Calculated properties

a restructured surface of fluorine-containing amorphous SiO2 following exchange of 0.7 oxygen atoms per nm² for 2 F apiece (simulation cell with a 1.45 nm² cross-section parallel to the surface) was studied in r²SCAN+rVV10 (remark: one patch of a glass that a learned potential made), where its mean Bader charge before the modification (surface Si bonded to 1 F of the added atoms) equals 3.37 e, its mean Bader charge after the modification (surface Si bonded to 1 F of the added atoms) equals 3.38 e, its mean length of the intact back bonds to O before the modification (surface Si bonded to 1 F of the added atoms) equals 1.618 Å and its mean length of the intact back bonds to O after the modification (surface Si bonded to 1 F of the added atoms) equals 1.603 Å.

w-Al0.75Sc0.25N:La with La at 16.7% of cation sites (zero stress, one Al28Sc12La8N48 special quasirandom structure (SQS), single-domain) was studied in HSE06 (remark: not checked against measurements), where its elastic constant C11 equals 225 GPa, its elastic constant C12 equals 126 GPa, its elastic constant C13 equals 114 GPa, its elastic constant C33 equals 213 GPa and its elastic constant C44 equals 69 GPa.

The removal of one surface atom as SiF2(g) on Si(110):H (one H per top Si atom) after 4.8 nm⁻² of the H is displaced by F (simulation cell with a 1.25 nm² cross-section parallel to the surface) was studied in rev-vdW-DF2//r²SCAN+rVV10 (remark: not checked against measurements; an upper bound), where its removal energy (at the easiest site found, with any ligands taken from the surface) equals 3.98 eV.

thiophene adsorbed on a free monolayer of MoS2 (coverage 0.72 per nm², intact) was studied in r²SCAN+rVV10, where its net Bader charge on the adsorbate equals 0.05 e and its vacuum level shift on adsorption equals -0.14 eV.

Within r2SCAN, P63mc 4H-SiC with 1.56% substitution of C by Sn (7.6×10²⁰ cm⁻³) (neutral dopant in a periodic supercell, hexagonal site with 4 Si neighbors, undoped r2SCAN lattice parameters, 3m site symmetry, without SOC) (remark: not checked against measurements; another form is close in energy, and other methods may prefer it) is found to have a shift of the valence band edge on doping (aligned at the host's cores) of -0.142 eV, a spectral weight kept by the valence band edge of 80 %, a share of the valence band edge on Sn of 1.7 %, a shift of the conduction band edge on doping (aligned at the host's cores) of -0.036 eV, a spectral weight kept by the conduction band edge of 93 % and a share of the conduction band edge on Sn of 2.4 %.

The reaction H(g) → H(surface) on Rh(111) slab, initially bare, with H surface coverage of 12.1 atoms per square nanometre (simulation cell with a 0.75 nm² cross-section parallel to the surface) was studied in RPBE//r²SCAN+rVV10 (remark: r2SCAN+rVV10 missed its lab check; its electronic state is in doubt; r2SCAN+rVV10's magnetism here may be an artefact), where its mean reaction energy (from zero up to this coverage) equals -2.62 eV.

Within r2SCAN, wurtzite AlN with Zn on 8.33% of the cation sites and Sn on 8.33% of the cation sites (stress-free, one quasi-random Al40Zn4Sn4N48 cell) (remark: the same calculation in r2SCAN+rVV10 missed its lab check) is found to have an electromechanical coupling kt² of 6.6 %.

Within HSE06-D3//r²SCAN+rVV10, ZnEt2 adsorbed on amorphous Si3N4 with 4.3 NH2 and 4.3 NH per nm² (molecular adsorption, coverage 0.43 nm⁻²) (remark: not checked against measurements; one small patch, and a learned potential made the glass; the surface is metastable, as it has a lower form) is found to have an adsorption energy (negative if bound) of -1.11 eV.

substitutional Sn on Al sites at the (101)[010] symmetric tilt grain boundary of θ-phase CuAl2 (1 solute atom per 0.92 nm²) was studied in PBEsol (remark: not checked against measurements; a lower structure of the clean boundary exists), where its segregation energy from a substitutional site in bulk CuAl2 (negative if bound) (most stable site) equals -0.32 eV.

CH3N* dissociation to CH3* + N* at the (10-11) surface of ruthenium was studied in rev-vdW-DF2 (remark: this method missed its lab check), where its activation barrier from the adsorbed reactant equals 1.68 eV.

Within r²SCAN+rVV10, the reaction C2H3O2* + H2O → AcOH + OH* at a full inhibitor layer of acetic acid (bound by AcOH → C2H3O2* + ½ H2; 5.6 per nm²) on pristine TiN(100) (cell footprint 1.78 nm²) (remark: this method missed its lab check on layers' densities and losses; a higher saddle may lie on the way; the saddle may be that of another motion; the top comes before the co-reactant splits) is found to have an activation barrier (from the adsorbed state) of 1.35 eV and a transition-state energy (relative to the separated reactants) of 0.61 eV.

An O atom (neighbours Ga at 1.86 Å (which has 4 O), Zn at 1.91 Å (4 O), Zn at 2.10 Å (5 O), Ga at 2.29 Å (5 O); 2.37 Å from the defect) at an O vacancy (charge +2; the missing O was bonded to 2 In, 1 Ga and 1 Zn; nearest metals Ga at 2.2 Å, Zn at 2.4 Å, In at 2.4 Å, In at 3.0 Å and Zn at 3.4 Å) in amorphous InGaZnO4 was studied in LAK ΔSCF on r²SCAN geometries (remark: not checked against measurements; a learned potential made the glass; without the cell's charged background, about 0.2 eV higher per unit of positive charge), where its core-level O 1s binding-energy shift (relative to its element's mean in the defect-free film) equals 0.26 eV.